| Compound | System | Functional | Remark | Result |
|---|---|---|---|---|
| step in which adsorbed Al(CH3)2Cl and adsorbed RhCl(CO)2 react to give adsorbed Al(CH3)2Cl2 and adsorbed Rh(CO)2 on Al/Rh-terminated RhAl(110) | - | harmonic transition-state theory on r2SCAN+rVV10//rev-vdW-DF2 | the same calculation in rev-vdW-DF2 missed its lab check on barriers; close to its periodic image, so may depend on the cell's size; only an estimate, as no saddle converged; further bonds break past the saddle | log10 of the forward rate constant in s⁻¹ (200 °C, per site at unit coverages) 4.7; log10 of the forward rate constant in s⁻¹ (300 °C, per site at unit coverages) 6.0; log10 of the forward rate constant in s⁻¹ (400 °C, per site at unit coverages) 7.0; log10 of the backward rate constant in s⁻¹ (300 °C, per site at unit coverages) 2.4 |
| initially bare monoclinic ZrO2(-111), after adsorbing 0.8 HF per nm² | 1.33 nm² cell | r2SCAN+rVV10 | - | mean Bader charge before the modification (surface Zr bonded to 1 F of the added atoms) 2.65 e; mean Bader charge after the modification (surface Zr bonded to 1 F of the added atoms) 2.70 e; mean length of the intact back bonds to O before the modification (surface Zr bonded to 1 F of the added atoms) 2.115 Å; mean length of the intact back bonds to O after the modification (surface Zr bonded to 1 F of the added atoms) 2.180 Å |
| transition state of the gas-phase oxidative addition Ru(cod)(CO)2 + H2 → RuH2(cod)(CO)2 | singlet path, step 2 of 2; cod: 1,5-cyclooctadiene | ωB97X-D3(BJ) | - | H-H distance (bond that the reaction breaks) 1.05 Å; H-H Mayer bond order (bond that the reaction breaks) 0.40; Ru-H distance (bond that the reaction forms) 1.67 Å |
| gaseous GeHBr2 | name: dibromogermyl radical | ωB97X-D3(BJ) | - | harmonic wavenumber (mode 1 of 6 in ascending order) 95 cm-1; harmonic wavenumber (mode 2 of 6 in ascending order) 302 cm-1; harmonic wavenumber (mode 3 of 6 in ascending order) 333 cm-1; harmonic wavenumber (mode 4 of 6 in ascending order) 572 cm-1; harmonic wavenumber (mode 5 of 6 in ascending order) 653 cm-1; harmonic wavenumber (mode 6 of 6 in ascending order) 2083 cm-1 |
| bare Mo(110) | surface Mo atom (bonded to 10 Mo, and to C and Zn of the adsorbate; 0.2 Å above the adsorbate-free surface's top heavy atom) beside intact adsorbed ZnEt2, coverage 0.89 per nm² | RPBE ΔSCF on r2SCAN+rVV10 geometries | its lab check passed, but had no case like this; at best metastable, as a reacted form is lower | core-level Mo 3d5/2 binding energy (from the Fermi level, calibrated to one measured line) 227.73 eV; core-level Mo 3d5/2 binding-energy shift (relative to the substrate's own line) -0.17 eV |
| amorphous In-Ga-Zn oxide (In:Ga:Zn = 2:1:1) | O atom (bonded to 1 In, 1 Ga and 2 Zn at 1.83 to 2.56 Å), defect-free, quenched sample 4 | r2SCAN with semicore states | such values missed their lab check; a learned potential made the glass; the sign means little, as η is near 1 | quadrupole coupling C_Q of ¹⁷O -3.04 MHz |
| O vacancy in an O-enriched stack of amorphous HfO2 between W(110) electrodes, 6.2 extra O per nm² | distance to the outermost electrode plane 5.6 Å, interface 2, in am-HfO2, coordination 4 Hf, sheet density 8.8×10¹³ cm⁻² | r2SCAN meta-GGA | one site in one model; only metastable here; not checked against measurements | formation energy at the electrode's Fermi level (against O2 molecules) 5.99 eV; scavenging energy to move this site's O into the electrode (negative if favourable) (between the electrode's inner atoms) 6.06 eV; energy to move this site's O to the nearer interface (negative if favourable) 1.66 eV |
| gaseous MoMe(CO)3⁺ | singlet, cation of: tricarbonyl(methyl)molybdenum | ωB97X-D3(BJ) | - | zero-point energy 1.654 eV |
| hydroxylated (111) surface of bixbyite-type In2O3 with a bridging OH coverage of 3.4 nm⁻² | C atom (in C2H5S; bonded to 2 H, C and S) of reacted EtSH (split into C2H5S (on In) and H (on O)), coverage 0.56 × 10¹⁴ cm⁻² | HSE06 ΔSCF on r2SCAN+rVV10 geometries | not checked against measurements; other products may be lower | core-level C 1s binding-energy shift (relative to C bonded to 2 H, C and S in gaseous EtSH) -1.98 eV |
| Si-O bond-breaking step in wet etching of Zr silicate by aqueous HF2⁻ (cluster model Si(OH)3-OZr(OH)3) | associative pathway, 3 additional explicit waters, etchant concentration 1 mol/L | ωB97M-V/SMD//B3LYP-D4 | this method missed its lab check; the metal has fewer neighbors than in many solids, so may react far more easily than its film; the metal may hold too few waters; forms with a further bridge, which can be much lower, were left out | gas-phase electronic part of the Gibbs energy barrier at 25 °C 65.8 kJ/mol; continuum solvation part of the Gibbs energy barrier at 25 °C -16.8 kJ/mol; zero-point part of the Gibbs energy barrier at 25 °C -6.1 kJ/mol; thermal enthalpy part of the Gibbs energy barrier at 25 °C -2.0 kJ/mol; entropic (-TΔS) part of the Gibbs energy barrier at 25 °C 4.9 kJ/mol |
| V_O–N complex near the a-SiO2/a-InGaZnO4 interface | d_int = 2.2 Å (in a-InGaZnO4, from interface #1) | r2SCAN meta-GGA | one site in one model; a lower structure may be missing; includes a wider rearrangement of the stack; not checked against measurements | passivation reaction energy (negative if exothermic) exchanging atoms with N2 molecules (Fermi level at mid-gap of amorphous InGaZnO4) 2.12 eV; passivation reaction energy (negative if exothermic) from NH3, releasing 3/2 H2 (Fermi level at mid-gap of amorphous InGaZnO4) 3.11 eV |
| CH3CH(CH3)NCH(O)CHNCH(CH3)CH3/Ni(111) | - | rev-vdW-DF2 | this method missed its lab check | formation energy (against CH4(g), NH3(g), H2O(g) and H2(g)) 6.66 eV |
| bond scission of adsorbed CH3N(CH3)CHC(CH2)O that gives CH3N(CH2)CHC(CH2)O* and H* on copper (111) | - | RPBE//rev-vdW-DF2 | not checked against measurements | reaction energy (each species adsorbed separately) 0.69 eV |
| amorphous phase of Hf2Si2O5N2 | reaction Si-O + H2O → Si-OH + H-O of one molecule with one Si-O bond, one site selected for a low-lying transition state and product, d(Si–O) = 1.62 Å, ∠Si–O–Si = 132°, attacked Si with 3 O and 1 N neighbors, leaving O with 2 Si | PBE0-D3(BJ) on r2SCAN+rVV10 geometries | barely checked against measurements; a learned potential made the glass; other bonds change too; probably about 0.2 eV too low, to judge by coupled cluster on molecules; the search is unsure in glasses with a metal; includes the molecule's move from another atom, where it may react more easily | activation barrier (from the molecule's lowest state beside the bond) 1.74 eV |
| gas-phase reaction Mo(PhEt)2 → Mo(PhEt) + PhEt | PhEt: ethylbenzene | PBE0-D3(BJ) | - | shortest Mo-C distance to the leaving ligand in the reactant 2.261 Å; longest Mo-C distance to the leaving ligand in the reactant 2.272 Å; total Wiberg-Mayer bond order to the leaving ligand 2.02; Bader charge on the leaving ligand in the reactant -0.47 e; electronic dissociation energy to unrelaxed fragments 397 kJ/mol |
| amorphous InGaZnO4 containing an O_i defect | site with a peroxide configuration at q = 0, O–Ga bonds of 1.91 and 2.08 Å on one O, O–Zn of 2.00 Å and O–In of 2.17 Å on the other | HSE06 (relaxed in HSE06) | a learned potential made the glass; not checked against measurements, and a related check on crystals missed; one site in one model; includes a lasting rearrangement of the glass; a lower form of another sort isn't counted | effective correlation energy U -1.14 eV |